r2SCAN+rVV10 run on PbVO3Cl [Pnma] finished: atomic volume = 15.6 Å3/atom
PBEsol run on Li4Ti4Pt4Al3Ga [I4mm] finished: atomic volume = 14.8 Å3/atom
PBEsol run on Si2GeO6 [C2] finished: atomic volume = 13.1 Å3/atom
SevenNet-0 (machine-learned potential) run on Ti2V3Si4 [P2_1/c] finished: atomic volume = 13.8 Å3/atom
r2SCAN run on Ba2CaIn2Sb4 [C2/m] finished: atomic volume = 33.7 Å3/atom
PBEsol run on Hf6CuTe2 [P-62m] finished: atomic volume = 20.1 Å3/atom
CHGNet 0.3.0 (machine-learned potential) run on GaAl2N3 [C2/m] finished: atomic volume = 8.9 Å3/atom
PBEsol run on Ru3PtGa4 [R-3m] finished: atomic volume = 13.6 Å3/atom
PET-MAD-S 1.6 (machine-learned potential) run on Al3InSbTe3 [Immm] finished: atomic volume = 25.4 Å3/atom
MACE-MPA-0 (machine-learned potential) run on La5Si2O12 [C2/m] finished: atomic volume = 14.5 Å3/atom
EAM (force field) run on ordered W0.8Mo0.2 [I4/m] finished: atomic volume = 15.9 Å3/atom
EAM (force field) run on Pt2Ag [P-3m1] finished: atomic volume = 15.3 Å3/atom